Computed values

With r²SCAN, we obtain for orthorhombic Au5La6Ge in Immm, no. 71 an enthalpy of formation of -0.84 eV atom⁻¹.
Calculations on tetragonal Al4ZnPd3Ca2 in P-4m2, no. 115 with r²SCAN yield an enthalpy of formation of -0.67 eV atom⁻¹.
With r²SCAN, we obtain for rhombohedral AlGa3PdNi3 in R3, no. 146 an enthalpy of formation of -0.49 eV atom⁻¹.
Calculations on monoclinic K3Rb2CsCl6 in C2/m, no. 12 with r²SCAN+rVV10 yield an enthalpy of formation of -2.28 eV atom⁻¹.
Calculations on orthorhombic BiCe3O4Cl4 in Pmm2, no. 25 with r²SCAN+U yield an enthalpy of formation of -3.00 eV atom⁻¹.
Calculations on BaLuF5 in C2/c with r²SCAN yield an enthalpy of formation of -4.34 eV atom⁻¹.
Calculations on monoclinic ScLiRbBr5 in C2/c, no. 15 with r²SCAN+rVV10 yield an enthalpy of formation of -1.89 eV atom⁻¹.
With r²SCAN+U, we obtain for tetragonal NpRbCsO4 in I4mm, no. 107 an enthalpy of formation of -2.65 eV atom⁻¹.
With r²SCAN, we obtain for orthorhombic GaAg2SrGe in Imm2, no. 44 an enthalpy of formation of -0.34 eV atom⁻¹.
Calculations on triclinic ReHg2O5 in P-1, no. 2 with r²SCAN+rVV10 yield an enthalpy of formation of -1.19 eV atom⁻¹.
Calculations on La6As3SeS2 in C2/m with r²SCAN+rVV10 yield an enthalpy of formation of -2.15 eV atom⁻¹.
Calculations on rhombohedral HfCe3K4S8 in R-3m, no. 166 with r²SCAN+rVV10 yield an enthalpy of formation of -2.00 eV atom⁻¹.